According to HSE06, monoclinic CaIn₂O₈Si₂ [#14] has a theoretical band gap of 4.64 eV.

According to HSE06, tetragonal BaBi₂Sn₂ [#139] has a theoretical band gap of 0.00 eV.

According to HSE06, monoclinic Br₈Ga₂NpPb [#10] has a theoretical band gap of 1.38 eV.

According to r2SCAN+U, orthorhombic Ag₂CuF₄ [#65] has a theoretical band gap of 1.30 eV.